First-principles data

clean Ge(100)-p(2×2) surface with asymmetric dimers, surface Ge atom (bonded to 3 Ge, and to N of the adsorbate; 0.6 Å below the adsorbate-free surface's top heavy atom) beside intact adsorbed benzotriazole, θ = 0.78 nm⁻²
functional: r2SCAN ΔSCF on r2SCAN+rVV10 geometries
remark: its lab check passed, but had no case like this; a 3p hole stands in for the 3d one
Ge 3d5/2 BE (vs. E_vac of the adsorbate-free surface, one-point calibration to experiment): 34.20 eV
EB(Ge 3d5/2) − EB(substrate Ge 3d5/2): 0.40 eV
initial-state contribution to the Ge 3d5/2 core-level shift relative to the substrate peak: 0.26 eV
Ge 3d5/2 XPS shift due to final-state effects, measured from the substrate's own peak: 0.14 eV